Within PBEsol, NbReSi (P-62m, #189) is found to have a density of states within about 0.2 eV of the Fermi level of 0.688 states/eV per atom. Within PBEsol, ordered Hf0.5Zr0.5C(100) (P4/nmm, #129) (film 6.6 angstroms in thickness) is found to have a density of states within about 0.2 eV of the Fermi level of 0.294 states/eV per atom. TiVO4(100) (I-4m2, #119) (film 3.8 angstroms in thickness) was studied in PBE, where its density of states within about 0.2 eV of the Fermi level equals 0.560 states/eV per atom, its spin polarisation near the Fermi level equals 76.72 % and its largest spin moment on one atom equals 0.515 μB. Within LDA, orthorhombic molybdenum digermanide(001) (film 8.5 angstroms in thickness) is found to have a density of states within about 0.2 eV of the Fermi level of 0.486 states/eV per atom. CrNiTe2 (P-3m1, #164) was studied in PBE, where its density of states within about 0.2 eV of the Fermi level equals 0.697 states/eV per atom, its mean Fermi velocity equals 3.739 10⁵ m/s, its spin polarisation near the Fermi level equals 32.53 % and its largest spin moment on one atom equals 2.945 μB. Li4NiPdAs4 (C2/m, #12) was studied in PW91, where its density of states within about 0.2 eV of the Fermi level equals 0.195 states/eV per atom. ordered W0.5Mo0.5Si2(100) (C2/m, #12) (film 7.8 angstroms in thickness) was studied in PBE, where its density of states within about 0.2 eV of the Fermi level equals 0.517 states/eV per atom. Within PBE, germanium telluride(10-10) (P6_3/mmc, #194) (film 14.7 angstroms in thickness) (remark: doubtful) is found to have a density of states within about 0.2 eV of the Fermi level of 0.177 states/eV per atom. Within PBE, the (100) surface of orthorhombic OsB2 (Pmmn) (8.6 Å film) is found to have a density of states within about 0.2 eV of the Fermi level of 0.249 states/eV per atom. AgCuIn4 (I422, #97) was studied in r2SCAN, where its density of states within about 0.2 eV of the Fermi level equals 0.372 states/eV per atom. Within r2SCAN, D023-ZrGa3(100) (film 4.0 angstroms in thickness) (remark: doubtful) is found to have a density of states within about 0.2 eV of the Fermi level of 0.462 states/eV per atom. The (100) surface of Hf4N3 (I4/mmm) (4.5 Å film) was studied in PBEsol (remark: doubtful), where its density of states within about 0.2 eV of the Fermi level equals 0.316 states/eV per atom. The (111) surface of Al2Ti (Fm-3m) (17.8 Å film) was studied in SCAN, where its density of states within about 0.2 eV of the Fermi level equals 0.770 states/eV per atom. Within r2SCAN, MgNi2P(100) (Pnma, #62) (film 12.8 angstroms in thickness) is found to have a density of states within about 0.2 eV of the Fermi level of 0.385 states/eV per atom. Within revPBE, a (001) film of Pd (about 14 Å thick, with Pt for the outermost Pd) is found to have a density of states within about 0.2 eV of the Fermi level of 2.200 states/eV per atom. Within r2SCAN, ordered Hf0.5Ti0.5Si(110) (P2_1/m, #11) (film 9.0 angstroms in thickness) is found to have a density of states within about 0.2 eV of the Fermi level of 0.660 states/eV per atom. The (100) surface of LiFeAs (P4/nmm) (3.8 Å film) was studied in PBE, where its density of states within about 0.2 eV of the Fermi level equals 0.490 states/eV per atom, its spin polarisation near the Fermi level equals 16.66 % and its largest spin moment on one atom equals 2.061 μB. Within r2SCAN, CsCl-type rhodium aluminide(110) (film 17.0 angstroms in thickness) is found to have a density of states within about 0.2 eV of the Fermi level of 0.275 states/eV per atom. Within PBEsol, Ni2GaAs(100) (Pmn2_1, #31) (film 3.5 angstroms in thickness) is found to have a density of states within about 0.2 eV of the Fermi level of 0.868 states/eV per atom. Ag2In3(10-10) (P-3m1, #164) (film 8.1 angstroms in thickness) was studied in PBEsol (remark: doubtful), where its density of states within about 0.2 eV of the Fermi level equals 0.337 states/eV per atom. Within r2SCAN, η-AuSn4 (Ccce, #68) is found to have a density of states within about 0.2 eV of the Fermi level of 0.412 states/eV per atom. Within PBEsol, Zr5C2N3(100) (C2/m, #12) (film 3.6 angstroms in thickness) is found to have a density of states within about 0.2 eV of the Fermi level of 0.372 states/eV per atom. Within LDA, the (11-20) surface of BaAu2 (P6/mmm) (4.8 Å film) (remark: doubtful) is found to have a density of states within about 0.2 eV of the Fermi level of 0.292 states/eV per atom. Within r2SCAN, VMoN2 (P-3m1, #164) is found to have a density of states within about 0.2 eV of the Fermi level of 0.484 states/eV per atom and a mean Fermi velocity of 4.846 10⁵ m/s. Within PBEsol, rock-salt titanium carbide(001) (film 8.6 angstroms in thickness) is found to have a density of states within about 0.2 eV of the Fermi level of 0.164 states/eV per atom. Within PBE, ZrMoN2 (P-6m2) is found to have a density of states within about 0.2 eV of the Fermi level of 0.535 states/eV per atom. Within PBE, fcc titanium(001) (film 10.1 angstroms in thickness) is found to have a density of states within about 0.2 eV of the Fermi level of 1.921 states/eV per atom. Nb2WCrN2(110) (P4mm, #99) (film 8.7 angstroms in thickness) was studied in r2SCAN (remark: doubtful), where its density of states within about 0.2 eV of the Fermi level equals 0.403 states/eV per atom. Within PBEsol, L10 CoPt(110) (P4/mmm, #123) (film 11.3 angstroms in thickness) is found to have a density of states within about 0.2 eV of the Fermi level of 1.281 states/eV per atom and a largest spin moment on one atom of 1.994 μB. Within optB88-vdW, ordered Zr0.5Ti0.5Si2(110) (F222, #22) (film 4.3 angstroms in thickness) (remark: doubtful) is found to have a density of states within about 0.2 eV of the Fermi level of 0.403 states/eV per atom. Within PBE, a (11-20)-oriented film of SrGaAl (thickness of about 11 Å, with substitution of the outermost Al by In) is found to have a density of states within about 0.2 eV of the Fermi level of 0.776 states/eV per atom. Within LDA, PtCu3(100) (P2/m, #10) (film 4.2 angstroms in thickness) is found to have a density of states within about 0.2 eV of the Fermi level of 0.708 states/eV per atom.